{"compound": "Au1 Ge1 La2", "space_group": "P4/mmm", "system": "point defect In_Au, substitution level 1/8", "method": "SevenNet-l3i5 (machine-learned potential)", "substitution energy [eV]": 0.69}
{"compound": "Ba4 Cu1 Ge4 Mg1 O14", "space_group": "P4̄", "method": "GGA-PBEsol", "enthalpy of formation [eV per atom]": -2.28}
{"compound": "As2 Cl9 Cs3", "space_group": "P3̄m1", "method": "HISS", "computed largest spacing between adjacent energy levels near the Fermi level [eV]": 3.795, "computed ε(lowest unoccupied) − ε(highest occupied) [eV]": 3.795}
{"compound": "Ba1 Bi1 La1", "space_group": "I4/mmm", "system": "(100) surface plane, film thickness 9.9 Å", "method": "r²SCAN+D4+SOC", "remark": "doubtful: it includes the strain energy of another functional's geometry", "surface energy σ [J m⁻²]": 0.64}
{"compound": "Ta2MoCrN4", "space_group": "P-6m2", "method": "HSE", "N(E) within ~0.2 eV of EF [states/eV per atom]": 0.348}
{"compound": "Ir1 La1 Zn11", "space_group": "P1̄", "system": "neutral point defect V_Zn (next to 1 Ir, 1 La and 12 Zn), vs. pure elements, 26 atoms/cell", "method": "SevenNet-l3i5 (machine-learned potential)", "ΔEf [eV]": 0.69}
{"compound": "At2 Cl2 Cs2 Sn1", "space_group": "I4/mmm", "system": "(100) surface plane, film thickness 13.9 Å", "method": "HSE", "avg. NN distance rNN [Å]": 3.138, "z_max − z_min of the slab's atomic positions [Å]": 11.34, "closest atom–atom distance [Å]": 2.651}
{"compound": "BaScSi", "space_group": "P4/nmm", "system": "Pb substituting for Si, 1 in 8", "method": "PET-OMat-S (machine-learned potential)", "substitution energy [eV]": 0.27}
{"compound": "Ag₃AsS₄ (silver tetrathioarsenate)", "space_group": "Pmn2₁", "method": "GGA-PBEsol", "optical transition energy (median) [eV]": 3.553}
{"compound": "C5 Nb1 Si3 W1", "space_group": "P3m1", "system": "point defect Ta_Nb, substitution level 1/4", "method": "GGA-PBEsol", "N(E) within ~0.4 eV of EF [states/eV per atom]": 0.299}
{"compound": "Hg6 Se1 Te5", "space_group": "P2", "system": "point defect Cl_Te (site 1 of 3), substitution level 1/10", "method": "r²SCAN", "substitution energy [eV]": -0.20}
{"compound": "Ag5 Au3", "space_group": "I4̄m2", "system": "(100) surface plane, film thickness 4.1 Å", "method": "GGA-PBEsol", "N(E) within ~0.2 eV of EF [states/eV per atom]": 0.325}